Simulation summary

According to HSE06@PBE, a neutral O vacancy (next to 3 Mg and 3 Zn) in MgZnO2 in C2/m (32-atom cell) has a calculated maximum bandgap in the neighbourhood of the Fermi energy of 3.046 eV and a calculated E_LUMO − E_HOMO of 3.046 eV. As measured, Mg0.5Zn0.5O (alloy) has a band gap of 4.5 eV (film, metastable solid solution). At the vdW-DF level, Zn substituting for Li (site 1 of 3) in Li4MoCrO8 in Amm2 (1 in 8) shows a calculated maximum bandgap in the neighbourhood of the Fermi energy of 2.353 eV and a calculated E_LUMO − E_HOMO of 0.079 eV. At the B3LYP level, a substitutional Mg impurity at the Fe site (Mg(Fe)) in Fe2TeSO8F2 in No. 5 (site fraction 1/4) shows a calculated maximum bandgap in the neighbourhood of the Fermi energy of 1.840 eV, a calculated E_LUMO − E_HOMO of 1.840 eV, a net spin magnetic moment per cell of 0.000 μB and a largest atomic spin magnetic moment of 3.985 μB. At the PBE level, GaAl2Sb3 in No. 8 shows a calculated maximum bandgap in the neighbourhood of the Fermi energy of 0.699 eV and a calculated E_LUMO − E_HOMO of 0.699 eV.